First-principles data

Q: What does HSE06-D3(BJ)//r²SCAN+rVV10 give for the reaction MoO2Cl2 → MoO2Cl* + Cl* at a full inhibitor layer of 3-hexyne (bound by hexyne + H* → C6H11*; 2.5 per nm²), less one molecule per cell, on amorphous HfO2 with 6.7 OH per nm² (1.19 nm² cell) (remark: not checked against measurements; in the adsorbed product the ligand only bridges to the surface; one patch of a glass that a learned potential made)?
A: The final-state energy with products adsorbed, relative to reactants at infinite separation is -1.72 eV.